Re2Ta9Si16 (space group P1, #1) (far configuration) was studied in r²SCAN, where its DOS within ~0.4 eV of EF equals 0.362 states/eV per atom and its E(pair) − E(isolated defects) equals -0.300 eV.
A Cd-on-Ga substitution (CdGa) (site 2 of 2) in Ga2AgSe4 (space group I-4, #82) (sublattice concentration 1/10) was studied in HSE06 (remark: doubtful: it relaxed to a cell whose proportions differ from the given one's by over 8%), where its substitutional energy equals 1.25 eV.
Sc substituting for Hf in HfNiAuAl (space group P-3m1) (1 in 8) was studied in r²SCAN+SOC, where its DOS within ~0.4 eV of EF equals 0.392 states/eV per atom.
The (110) facet of Rh5HfY4 (space group P4/mmm, #123) (9.4 Å slab) was studied in MACE-MPA-0 (machine-learned potential), where its γ_surf equals 1.13 J m-2.
Within r²SCAN+D3(BJ), Sn2NbTe4Se2 (space group C2/m, #12) is found to have a crystallographic density Dx of 6.286 g/cm3, an average nearest-neighbour interatomic distance of 2.747 Å, a length of lattice vector a of 14.36 Å, a unit cell dimension b of 3.881 Å, a unit-cell parameter c of 9.771 Å and a cell angle beta (conventional cell) of 104.3 degrees.
Within r²SCAN, Ga8InAg6 (space group R-3, #148) is found to have a length of lattice vector a of 7.701 Å and a unit-cell parameter c of 16.05 Å.
Within GFN1-xTB (tight binding), SnGe8Si3 (space group Pm) is found to have a calculated electronic gap between occupied and empty levels of 0.055 eV.
A Co-on-Ru substitution (CoRu) in Al6Ru (space group Cmcm, #63) (sublattice concentration 1/4) was studied in r²SCAN, where its substitutional energy equals 1.26 eV.
Within r²SCAN, a neutral Mo antisite on the Ti site (MoTi) in MoTiSe4 (space group Cm, #8) (36-atom host supercell) is found to have a DOS within ~0.4 eV of EF of 0.494 states/eV per atom.
ordered ZnSe0.8Te0.2 (space group Imm2, #44) was studied in N12-SX, where its calculated largest energy gap near the Fermi level equals 2.027 eV and its calculated electronic gap between occupied and empty levels equals 2.027 eV.
Within r²SCAN, a (10-10) film of Nb4V2C3 (about 9 Å thick ({11-20} on the underlying hexagonal axes), with Ta for the outermost Nb) (remark: doubtful) is found to have a work function Φ of 3.54 eV.
An O-on-N substitution (ON) in MgLiBN2 (space group I-4m2, #119) (sublattice concentration 1/18) was studied in HSE06, where its calculated largest energy gap near the Fermi level equals 3.410 eV and its calculated electronic gap between occupied and empty levels equals 0.000 eV.
A neutral Bi antisite on the Te site (BiTe) (site 2 of 5) in Bi3SbSTe5 (space group Cm, #8) (30-atom host supercell) was studied in rVV10 (remark: doubtful), where its net magnetic moment of the simulation cell (spin only) equals 0.125 Bohr magnetons and its largest local magnetic moment (spin contribution) equals 0.017 Bohr magnetons.
Ir6CrMn (space group P-6m2, #187) was studied in PBEsol, where its calculated band gap Eg equals 0.00 eV.
The (101) surface of Sr5Au4Ge (space group P4/mmm) (11.0 Å film) was studied in r²SCAN, where its γ_surf equals 0.78 J m-2.
Within optB88-vdW, a Bi-on-Sn substitution (BiSn) in cadmium metastannate (space group Pnma, #62) (sublattice concentration 1/8) (remark: doubtful: it includes the strain energy of another functional's geometry) is found to have a substitutional energy of 2.58 eV.